Computed values

V_O in a TiN(001)-electrode stack of amorphous HfO<sub>2</sub>, 2.0 angstrom from the electrode's outer atomic plane at interface no. 1, bonding partners 2 Hf and 1 Ti, 8.6×10¹³ per square centimetre by LAK (remark: one site in one model; only its sign was checked against measurements) => electron Schottky barrier shift (positive if the effective work function rises) -0.02 eV
Al in place of N in a stack of (010) monoclinic ZrO<sub>2</sub> between (001) TiN electrodes, 2.4 Å from the electrode's outer plane at interface 1, at a site bonded to 5 Ti, 9.2×10¹³ per cm² by PBEsol (remark: one site in one model; the defect moves or rebonds away from this site; includes another atom's leaving its site; includes a wider rearrangement of the stack; the oxide holds a little charge at the Fermi level; only its sign was checked against measurements) => electron Schottky barrier shift (positive if the effective work function rises) -0.10 eV